Ni6CoSi7 (P4/mmm), biaxial ε∥ = -0.5%, (100) plane
functional: r²SCAN
DOS within ~0.4 eV of EF: 0.332 states/eV per atom
energy difference ΔE with respect to the unstrained lattice: 0.210 meV atom⁻¹
mean in-plane stress (negative in compression): -0.538 GPa

AsS2 (Pa-3)
functional: rev-vdW-DF2
DOS within ~0.4 eV of EF: 0.706 states/eV per atom
isotropic shear modulus μ (Hill approximation): 14.11 GPa
Hill-averaged Young's modulus: 39.77 GPa
relative energy E_rel (reference: P21 structure): 283.2 meV atom⁻¹
νH: 0.410
aggregate compressional wave velocity VP: 4.836 km/s

W2MoTiTe8 (P3m1)
functional: MS2
DOS within ~0.4 eV of EF: 0.266 states/eV per atom

Ba4NiAgO8 (Cmmm), +2% uniaxial strain along [100]
functional: r2SCAN-L
DOS within ~0.4 eV of EF: 0.777 states/eV per atom
spin polarization near the Fermi level: -21.07 %
largest local magnetic moment (spin contribution): 0.219 μB

Hf2TiVO8 (Pmm2), at 3 GPa
functional: r²SCAN
DOS within ~0.4 eV of EF: 0.133 states/eV per atom
spin polarization near the Fermi level: 98.59 %
largest local magnetic moment (spin contribution): 1.021 μB

VTi5C6 (C2/m), biaxial ε∥ = +0.75%, (100) plane
functional: GGA-PBEsol
DOS within ~0.4 eV of EF: 0.262 states/eV per atom
energy difference ΔE with respect to the unstrained lattice: 1.890 meV atom⁻¹
mean in-plane stress (negative in compression): 4.303 GPa

Fe14CoPd (I4/mmm)
functional: r²SCAN
DOS within ~0.4 eV of EF: 0.538 states/eV per atom
spin polarization near the Fermi level: -45.71 %
largest local magnetic moment (spin contribution): 2.763 μB

Ru2Ni3PtAl6 (P4/mmm)
functional: r²SCAN
DOS within ~0.4 eV of EF: 0.356 states/eV per atom
isotropic shear modulus μ (Hill approximation): 97.71 GPa
Hill-averaged Young's modulus: 250.7 GPa
c11: 280.9 GPa
c12: 154.2 GPa
c13: 134.7 GPa